gas-phase reaction Te(OEt)2 → TeH(OEt) + MeCHO; ωB97M-V//PBE0-D3(BJ) (remark: not checked against measurements); ΔH‡ (298 K), one step 187.9 kJ mol⁻¹; single-step Gibbs free energy barrier at 298 K and 1 bar 187 kJ mol⁻¹; single-step Gibbs free energy barrier at 500 K and 1 bar 187 kJ mol⁻¹; single-step Gibbs free energy barrier at 700 K and 1 bar 186 kJ mol⁻¹